r2SCAN predicts that ordered Ga0.5Al0.5N (P3m1, trigonal) (under +2% of biaxial strain in the (0001) plane) has a calculated widest gap near the Fermi level of 2.953 eV and a calculated gap between filled and empty levels of 2.953 eV.
HSE06 predicts that the (11-20) surface of CsKBr2 (R-3m) (9.9 Å film) has an electron affinity of 1.42 eV.
HSE06@PBE gives the AlGa2P3 (11-20) surface (P3m1, trigonal) (7.8 Å film) a calculated band gap of 2.04 eV.
PBEsol predicts that a (100) film of Li2VO2F (about 9 Å thick (on the ordered crystal's own axes), with Fe for the outermost V) has a mean distance to the nearest neighbour of 1.913 Å, a height between the outermost atoms of 7.408 Å and a distance from a replaced site to the nearest atom of the rest of the film of 1.710 Å.